Compound & Space group & System & Theory & Remark & Theoretical smallest direct gap [eV] \\
\hline
WMoSi4 & P2 & +0.5% biaxial strain in the (100) plane & PBE0 & doubtful: the step to a band edge, which was taken from another method's bands, may not hold here & 1.726 \\